## reaction Mo(PhEt)* + O* → Mo* + cyclo[C(CH2CH3)(O)CHCHCHCHCH]* on Mo(110), PhEt: ethylbenzene
harmonic transition-state theory on r2SCAN+rVV10//rev-vdW-DF2 results
remark: the same calculation in rev-vdW-DF2 missed its lab check on barriers; the saddle is only one stage's, and another may be higher; the barrier may be far too high, as the path may not begin at the reactant's lowest pose; DFT didn't follow the whole path
log10 of the forward rate constant in s⁻¹ (200 °C, per site at unit coverages): -20.2
log10 of the forward rate constant in s⁻¹ (300 °C, per site at unit coverages): -14.5
log10 of the forward rate constant in s⁻¹ (400 °C, per site at unit coverages): -10.5
log10 of the backward rate constant in s⁻¹ (300 °C, per site at unit coverages): 2.7

## reaction Ta((CH3)3CN)(N(CH3)2)3* → Ta((CH3)3CN)(N(CH3)2)2* + N(CH3)2* on Al-terminated Al3Ta(110)
harmonic transition-state theory on r2SCAN+rVV10//rev-vdW-DF2 results
remark: the same calculation in rev-vdW-DF2 missed its lab check on barriers
log10 of the forward rate constant in s⁻¹ (200 °C): 6.8
log10 of the forward rate constant in s⁻¹ (300 °C): 8.1
log10 of the forward rate constant in s⁻¹ (400 °C): 8.9
log10 of the backward rate constant in s⁻¹ (300 °C, per site at unit coverages): 0.9
log10 of the reaction probability per collision from the gas (300 °C): 0.0

## reaction Ti(NH2)CpCl* → Ti(NH2)(Cp)* + Cl* on N/Ti-terminated TiN(100)
harmonic transition-state theory on rev-vdW-DF2 results
remark: this method missed its lab check on barriers
log10 of the forward rate constant in s⁻¹ (200 °C): 4.2
log10 of the forward rate constant in s⁻¹ (300 °C): 5.7
log10 of the forward rate constant in s⁻¹ (400 °C): 6.8
log10 of the backward rate constant in s⁻¹ (300 °C, per site at unit coverages): 11.5

## the reaction H2* + F* → HF* + H* on Si-terminated tetragonal WSi2(112)
harmonic transition-state theory on r2SCAN+rVV10//rev-vdW-DF2 results
remark: the same calculation in rev-vdW-DF2 missed its lab check on barriers
log10 of the forward rate constant in s⁻¹ (200 °C, per site at unit coverages): -8.9
log10 of the forward rate constant in s⁻¹ (300 °C, per site at unit coverages): -5.8
log10 of the forward rate constant in s⁻¹ (400 °C, per site at unit coverages): -3.6
log10 of the backward rate constant in s⁻¹ (300 °C, per site at unit coverages): 5.5

## decomposition of surface-bound CFO to surface-bound CF and oxygen adatom on Ru(0001)
harmonic transition-state theory on r2SCAN+rVV10//rev-vdW-DF2 results
remark: the same calculation in rev-vdW-DF2 missed its lab check on barriers
log10 of the forward rate constant in s⁻¹ (200 °C): 0.0
log10 of the forward rate constant in s⁻¹ (300 °C): 2.2
log10 of the forward rate constant in s⁻¹ (400 °C): 3.8
log10 of the backward rate constant in s⁻¹ (300 °C, per site at unit coverages): -6.6

## reaction Si3H8* → SiH3SiH2* + SiH3* on Mo/Si-terminated tetragonal MoSi2(110)
harmonic transition-state theory on rev-vdW-DF2 results
remark: this method missed its lab check on barriers; an adsorbate has partly split; it probably has a faster way to split
log10 of the forward rate constant in s⁻¹ (200 °C): 11.4
log10 of the forward rate constant in s⁻¹ (300 °C): 11.5
log10 of the forward rate constant in s⁻¹ (400 °C): 11.7
log10 of the backward rate constant in s⁻¹ (300 °C, per site at unit coverages): 11.2

## decomposition of surface-bound CH₃CH to surface-bound CH₃C and hydrogen adatom on Pt(111)
harmonic transition-state theory on r2SCAN+rVV10//rev-vdW-DF2 results
remark: the same calculation in rev-vdW-DF2 missed its lab check on barriers
log10 of the forward rate constant in s⁻¹ (200 °C): 12.2
log10 of the forward rate constant in s⁻¹ (300 °C): 12.3
log10 of the forward rate constant in s⁻¹ (400 °C): 12.4
log10 of the backward rate constant in s⁻¹ (300 °C, per site at unit coverages): 2.8

## surface reaction SiBr₂N(CH₃)₂_ads → N(CH₃)₂_ads + SiBr₂_ads on NbSi₂(10-12), Si termination
harmonic transition-state theory on rev-vdW-DF2 results
remark: this method missed its lab check on barriers
log10 of the forward rate constant in s⁻¹ (200 °C): 8.0
log10 of the forward rate constant in s⁻¹ (300 °C): 9.0
log10 of the forward rate constant in s⁻¹ (400 °C): 9.6
log10 of the backward rate constant in s⁻¹ (300 °C, per site at unit coverages): 9.2

## step in which adsorbed WCl₅ and adsorbed H react to give adsorbed WCl₄ and adsorbed HCl on W(110)
harmonic transition-state theory on rev-vdW-DF2 results
remark: this method missed its lab check on barriers; the barrier may be far too high, as the path may not begin at the reactant's lowest pose; only an estimate, as no saddle converged
log10 of the forward rate constant in s⁻¹ (200 °C, per site at unit coverages): -9.4
log10 of the forward rate constant in s⁻¹ (300 °C, per site at unit coverages): -5.0
log10 of the forward rate constant in s⁻¹ (400 °C, per site at unit coverages): -1.9
log10 of the backward rate constant in s⁻¹ (300 °C, per site at unit coverages): 6.9

## formation of adsorbed EtCp and SiH from adsorbed cyclo[C(CH₂CH₃)(SiH)CHCHCHCH] on CsCl-type RuSi(110) terminated by both ruthenium and silicon
harmonic transition-state theory on RPBE//rev-vdW-DF2 results
log10 of the forward rate constant in s⁻¹ (200 °C): 7.3
log10 of the forward rate constant in s⁻¹ (300 °C): 8.4
log10 of the forward rate constant in s⁻¹ (400 °C): 9.2
log10 of the backward rate constant in s⁻¹ (300 °C, per site at unit coverages): 10.9

## the reaction Al(CH3CH(CH2)CH3)F* → Al(CH3CH(CH2)CH3)* + F* on Al-terminated RuAl(100)
harmonic transition-state theory on optB88-vdW//rev-vdW-DF2 results
remark: the same calculation in rev-vdW-DF2 missed its lab check on barriers
log10 of the forward rate constant in s⁻¹ (200 °C): 4.6
log10 of the forward rate constant in s⁻¹ (300 °C): 6.1
log10 of the forward rate constant in s⁻¹ (400 °C): 7.2
log10 of the backward rate constant in s⁻¹ (300 °C, per site at unit coverages): 11.3

## CHC* dissociation to CH* + C* on δ-Ni₂Si(100) (Ni termination, b < a < c setting)
harmonic transition-state theory on RPBE//rev-vdW-DF2 results
log10 of the forward rate constant in s⁻¹ (200 °C): -8.4
log10 of the forward rate constant in s⁻¹ (300 °C): -4.8
log10 of the forward rate constant in s⁻¹ (400 °C): -2.2
log10 of the backward rate constant in s⁻¹ (300 °C, per site at unit coverages): 4.9